Compound; Symmetry; System; Theory; Result
Co4ZrSrGe4; C2/m; biaxially strained by +2.25% in the (010) plane, cell otherwise fixed; GGA-PBE; density of states within about 0.2 eV of the Fermi level 0.678 states/eV per atom
AuNaS2; I41/amd; -; GGA-PBE; density of states within about 0.2 eV of the Fermi level 0.276 states/eV per atom
Mo2Ti; Fmmm; +2% strain applied along the [010] axis; revTPSS; "density of states within about 0.2 eV of the Fermi level 1.053 states/eV per atom; mean Fermi velocity 4.470 10⁵ m/s"
NiAl3; R-3m; -; DFT-LDA; "density of states within about 0.2 eV of the Fermi level 0.313 states/eV per atom; mean Fermi velocity 6.927 10⁵ m/s"